Benchmark for SrLu2Se4 (Pnma)

### Density
| source | value | notes |
|---|---|---|
| r2SCAN meta-GGA | 6.67 g/cm³ | calculated |
| r2SCAN+rVV10 | 6.8 g/cm³ | calculated |
| expt. | 6.74 g/cm³ | CaFe2O4 type, X-ray density |